First-principles data

- cubic TaGe in P213, No. 198: HSE (remark: doubtful: it includes the strain energy of another functional's geometry) enthalpy of formation -0.39 eV atom⁻¹
- trigonal TaMo5 in P-3m1, No. 164: PET-MAD-S 1.6 (machine-learned potential) (remark: without LO-TO splitting) highest optical phonon frequency at Γ 200 cm-1
- rhombohedral ScMoO2 in R-3m, No. 166, (11-20)-oriented surface, 10.6 Å film: r²SCAN (remark: doubtful: the cells may differ in a second way, such as a distortion that only some of them made, so their differences needn't come from the stated change) surface energy γ 0.30 J/m2
- trigonal In4GaAlSb6 in P3m1, No. 156: r²SCAN calculated E_LUMO − E_HOMO 0.000 eV
- tetragonal Tl2MnBr2Cl4 in I4/mmm, No. 139: GAM (remark: doubtful: it includes the strain energy of another functional's geometry) enthalpy of formation -0.88 eV atom⁻¹
- monoclinic K2PbSSe in P21/m, No. 11: optB88-vdW average electron effective mass 0.47 m₀
- InGaSTe, substitutional mercury impurity at the gallium site (Hg_Ga) in a sheet, 1 in 9: TASK (remark: doubtful) work function 5.76 eV
- tetragonal TiNbC2 in P4/mmm, No. 123, (110)-oriented surface, 8.8 Å film: optB88-vdW work function 4.24 eV
- tetragonal LaSbO4 in I41/a, No. 88, (001)-oriented surface, 11.6 Å film: HSE conduction band minimum below the vacuum level 3.66 eV
- Cu3Au-type NbIr3, substitutional cobalt impurity at the iridium site (Co_Ir), 4.17% Co: r²SCAN a-axis lattice constant 3.890 angstrom, doped-site bond distance d_avg, averaged over the 12 nearest neighbours 2.725 angstrom, change in average atomic volume -0.703 %
- tetragonal Ca2Pt3NiSi4 in P-4m2, No. 115: HSE electronic density of states near the Fermi level (within about 0.4 eV) 0.361 states/eV per atom
- trigonal Ga3Al3As4Sb2 in P3m1, No. 156, neutral arsenic-on-antimony antisite defect (As_Sb) (next to 3 Al and 1 Ga), 48-atom cell, from the pure elements: DFT-LDA (remark: doubtful: it includes the strain energy of another functional's geometry) ΔEf -0.66 eV
- tetragonal NiCu2Si in I-4m2, No. 119, (100)-oriented surface, 7.2 Å film: r²SCAN surface energy γ 1.71 J/m2
- beta′-MoO3, substitutional iridium impurity at the molybdenum site (Ir_Mo) (site 1 of 2), 1 in 8: vdW-DF2 (remark: doubtful: it includes the strain energy of another functional's geometry) substitutional energy 6.60 eV
- Rb4BeP2, thin (11-20)-oriented layer, about 9 Å thick (on the ordered crystal's own axes), with Cd for the outermost Be: HSE calculated bandgap energy 0.83 eV
- monoclinic CaP3 in C2/m, No. 12, (110)-oriented surface, 10.6 Å film: PET-OMat-S (machine-learned potential) surface energy γ 0.71 J/m2
- oP10-CrB4, (001)-oriented surface, 4.2 Å film: HSE (remark: doubtful) work function 4.89 eV
- tetragonal ZnIn2GeN4 in I-42m, No. 121, (100)-oriented surface, 9.5 Å film: r²SCAN surface energy γ 2.54 J/m2
- Bi2SeO6 in Ccce: SevenNet-0 (machine-learned potential) (remark: without LO-TO splitting) highest optical phonon frequency at Γ 796 cm-1
- monoclinic Pd8SnSb2 in C2/m, No. 12, (100)-oriented surface, 13.8 Å film: BEEF-vdW calculated bandgap energy 0.00 eV
- 6H-SiC in P63mc, No. 186, substitutional molybdenum impurity at the silicon site (Mo_Si) (site 3 of 3), 1 in 24: HISS (remark: doubtful) calculated width of the largest electronic gap close to EF 1.904 eV [measured: undoped SiC (6H, P63mc): band gap 2.86 eV (298 K, indirect)]
- tetragonal WMo2Cr in P4mm, No. 99: r²SCAN a-axis lattice constant 3.088 angstrom, lattice parameter c 6.167 angstrom, density ρ 12.08 g/cm3, nearest-neighbor distance averaged over all atoms 2.654 angstrom, minimum atomic pair distance r_min 2.638 angstrom
- Ta4WRu, thin (110)-oriented layer, about 9 Å thick: HSE work function 4.72 eV
- orthorhombic YSc2Cu in Cmcm, No. 63, neutral copper-on-scandium antisite defect (Cu_Sc), 32-atom cell: HSE electronic density of states near the Fermi level (within about 0.4 eV) 0.702 states/eV per atom